Computed values

Nb4AlGeC2 (P-6m2), (11-20) surface, 6.3 Å film by r²SCAN+D3(BJ)-ATM -> work function Φ 3.8 eV
AuAg$_{6}$Zn$_{2}$, film, in (110) orientation,, thickness ≈ 11 Å, indices referred to the ordered cell by DFT (LDA) -> work function Φ 4.3 eV
tetragonal IrRhCo$_{2}$(1 0 0) slab (I$\bar{4}$m2), 7.2 Å thick by rev-vdW-DF2 -> work function Φ 5.3 eV
tetragonal CdS (cadmium monosulfide) (P4$_{2}$/mnm), (1 1 0) face, 7.5 Å thick by DFT (LDA) -> work function Φ 5.1 eV; vs measured: CdS (P63mc): work function = 5.01 eV
V8Mo4Cr (C2/m), (001) surface, 9.1 Å film by DFT (r2SCAN) -> work function Φ 3.8 eV
HfCrRuAl (F-43m), (110) surface, 15.4 Å film by hybrid DFT (HSE06) -> work function Φ 4.2 eV
orthorhombic CaNi$_{2}$P$_{4}$(0 1 0) slab (Fddd), 4.6 Å thick by HISS -> work function Φ 4.2 eV
triclinic Hf$_{2}$Zr$_{2}$C$_{3}$(0 0 1) slab (P$\bar{1}$), 11.2 Å thick by DFT-PBEsol -> work function Φ 3.1 eV
orthorhombic LaScC(0 1 0) slab (Pmmn), 13.7 Å thick by DFT-PBEsol -> work function Φ 2.7 eV
NbMn2S6 (C2/m), sheet, 1 layer by rVV10 -> work function Φ 5.7 eV
tetragonal Pt$_{2}$ZnGa$_{2}$(1 0 0) slab (P4/mbm), 10.4 Å thick by r²SCAN+SOC -> work function Φ 4.9 eV
tetragonal Sc$_{3}$Cu$_{2}$(1 1 0) slab (P4/mmm), 9.1 Å thick by DFT (r2SCAN) -> work function Φ 3.4 eV
rhombohedral PtPdNi$_{2}$(11$\bar{2}$0) slab (R$\bar{3}$m), 4.0 Å thick by DFT (r2SCAN) -> work function Φ 4.6 eV
PtTe$_{5}$, film, in (100) orientation,, approx. thickness 10 Å, Se instead of the outermost Te by mTASK -> work function Φ 5.3 eV
Pd2Ni6N (Fm-3m), (111) surface, 8.4 Å film by hybrid DFT (HSE06) -> work function Φ 5.1 eV
cubic MgPtAs(1 1 0) slab (F$\bar{4}$3m), 10.7 Å thick by vdW-DF-cx -> work function Φ 4.4 eV
Heusler ScPd2Al (Fm-3m), (110) surface, 11.1 Å film by mBEEF -> work function Φ 4.0 eV
tetragonal ScPd$_{7}$Ge$_{2}$(1 0 0) slab (I4/mmm), 8.0 Å thick by DFT (r2SCAN) -> work function Φ 4.6 eV
TiMoC, film, in (110) orientation,, with a thickness of about 8 Å by DFT (r2SCAN) -> work function Φ 3.5 eV
monoclinic V$_{5}$Mo$_{7}$(1 0 0) slab (C2/m), 6.5 Å thick by DFT-PBEsol -> work function Φ 4.8 eV
tetragonal RhCo(1 1 0) slab (I4$_{1}$/amd), 7.7 Å thick by DFT-PBEsol -> work function Φ 4.7 eV
tetragonal NiGe$_{4}$(1 0 1) slab (P4/nbm), 3.8 Å thick by vdW-DF-C09 -> work function Φ 4.7 eV
Y2FeC2 (C2/m), (001) surface, 11.3 Å film by DFT-PBEsol -> work function Φ 2.5 eV
WRuGe2 (Fm-3m), (110) surface, 4.3 Å film by r²SCAN+D3(BJ)-ATM -> work function Φ 4.7 eV